Calculated properties

Crystal & Case & Method & Si–N(leaving group) Wiberg bond index & Charge of the central Si in Knizia's intrinsic atomic orbital scheme [e] & IAO-derived partial atomic charge on the N being displaced [e] & Si-F Wiberg bond order (forming bond) \\
\hline
the first transition state in the aqueous cleavage of the Si-N bond of Si(OH)3-NH2 (a cluster model of silicon nitride) by HF2⁻ & 3 further explicit waters, etchant at 1 mol/L, associative path; at this point: Si-F forms & ωB97M-V/SMD//B3LYP-D4 & 0.50 & 1.90 & -0.78 & 0.14 \\